DFT results

[PBE+D3(BJ)] Mo3S4Se4W [R3m, no. 160], substitutional bromine on the selenium site (next to 3 Mo), 1 in 8 (remark: doubtful): substitution energy = 1.06 eV
[PBEsol] intermetallic HfZrCu (100) [I4mm, no. 107], 9.5 Å film: surface energy = 2.16 J/m²
[PET-OMat-S (machine-learned potential)] intermetallic Pd5Cu2 [C2/m, no. 12]: volume = 14.4 Å³ per atom
[PBE] AlGaNP [R3m, no. 160]: lattice constant a = 3.477 Å, lattice constant c = 17.98 Å, density = 3.751 g/cm³, mean distance to the nearest neighbour = 2.001 Å, shortest distance between two atoms = 1.815 Å